Simulation summary

At the GGA-PBE level, CSnO4 (R-3m) (at 8 GPa) shows a density ρ of 3.381 g cm⁻³, a mean NN distance of 1.613 Å and a ⟨d⟩ from the Sn site to its 4 NNs of 1.944 Å.